Simulation summary

According to r2SCAN+rVV10, LaTh2B2C3 (P2/m, #10) has a mass per unit volume of 8.29 g/cm3, a formation energy with respect to competing phases of 153 meV per atom, an E_coh per atom of 6.96 eV/atom and an electronic density of states at the Fermi level N(E_F) of 0.53 per eV per atom.